DFT results

Calculations on AlB2-type scandium diboride with anisotropic Eliashberg theory in PBEsol yield a superconducting temperature by anisotropic Eliashberg theory of 0.0 K.
With PBEsol, from the optical spectrum, we obtain for C1 Sb1 Ti3 [Cmcm] (wavelength: 633, thickness: 10) a plasma energy of the free electrons of 2.96 eV.
Experimentally, ZnTe (F-43m) has a density of 5.72 g/cm³ and a cohesive energy of 2.25 eV per atom (298 K). Calculations on CsCl-type zinc telluride with r²SCAN+rVV10 yield a density of 7.16 g/cm³, an energy above competing phases of 799 meV/atom, a cohesive energy of 1.83 eV/atom and a states at Fermi level of 0.56 per eV per atom.
Calculations on vacancy-ordered double perovskite Tl2ZrCl6 [Fm-3m] with vdW-DF-cx yield a net moment of 0.00 μB/atom.
Calculations on vanadium chromium hydride (VCrH3) [Cmme] with DFT-r2SCAN yield a net moment of 0.00 μB/atom.
Calculations on magnesium aluminum carbide (Mg2AlC) [P-3m1] with r²SCAN+rVV10 yield a highest plasma frequency of any direction of 5.47 eV and a difference between the highest and the lowest plasma frequency of 2.50 eV.
Calculations on B3 C3 Ca1 [P-62m] with DFT-PBEsol yield a density of 2.18 g/cm³ and a states at Fermi level of 0.28 per eV per atom.
Calculations on NaMgGa4 [P-6m2] with DFT-r2SCAN yield a density of 4.74 g/cm³, an energy above competing phases of 13 meV/atom, a cohesive energy of 2.53 eV/atom and a states at Fermi level of 0.25 per eV per atom.